Simulation summary

Crystal, Space group, Functional, Result
Ba2Ir2Sn, C2/c, DFT-r2SCAN, cell volume per atom 27.1 Å^3/atom
Ra₃Ti₂S₇, "I4/mmm, tetragonal", r²SCAN+rVV10, occupation n_3d per Ti atom 2.6; occupation n_3p per S atom 5.0; barycentre of the filled part of the S 3p band referenced to the valence band edge E_v -2.22 eV
Na2NiVS4, P-1, DFT-r2SCAN, ΔE_hull 27 meV/atom; cohesive energy 3.96 eV atom⁻¹; mass density 2.74 g/cm³
La8Ir4Au, R-3m, DFT-r2SCAN, G 15.5 GPa; Young modulus 40.4 GPa; Poisson coefficient 0.30; mass density 7.92 g/cm³; B 29.6 GPa; universal anisotropy factor A_U 1.0